MgPbO2, sheet, +1% biaxial strain in its plane; HSE06@PBE; calculated lowest direct bandgap: 3.043 eV
W<sub>3</sub>Ti<sub>5</sub>Si<sub>6</sub>Ge<sub>2</sub> in Pmm2, no. 25; PBEsol; unit cell dimension a: 3.043 angstrom; length of lattice vector b: 8.012 angstrom; unit-cell edge length c: 9.687 angstrom; volumetric mass density: 7.767 g cm⁻³; average nearest-neighbour interatomic distance: 2.597 angstrom
MgZnO2 in R-3m; r2SCAN+rVV10; formation energy from the elements: -2.31 eV/atom
ScAlN<sub>2</sub>O<sub>8</sub> in C2, no. 5; SevenNet-l3i5 (machine-learned potential); atomic volume: 11.6 Å3/atom
W<sub>2</sub>SeTe<sub>3</sub> in Imm2, no. 44, Imm2 order with 36% unlike pairs; MACE-MPA-0 (machine-learned potential) (remark: doubtful: it includes the strain energy of another functional's geometry); formation energy from the elements: -0.21 eV/atom
La<sub>5</sub>AlO<sub>9</sub> in P3m1, no. 156; SevenNet-l3i5 (machine-learned potential); atomic volume: 15.5 Å3/atom
In<sub>3</sub>Ga<sub>2</sub>AlAs<sub>6</sub> in Cm, no. 8; r2SCAN; calculated lowest direct bandgap: 0.259 eV
Mg2SiO4 in P-3m1, +2% uniaxial strain along [0001]; r2SCAN; electron effective mass m*: 0.42 m0